Computed values

Calculations on A15 Nb3Sb (-1% strain applied along the [110] axis) with PBE yield a calculated density of 9.046 g cm⁻³, a mean nearest-neighbor separation of 2.712 Å, a smallest first-neighbour distance of antimony of 2.936 Å, a longest Sb bond length in the first coordination shell of 2.957 Å and a mean ε_trans of 0.310 %. Measurements on unstrained Nb3Sb (β-W, Pm-3n) find a density of 9.126 g/cm³.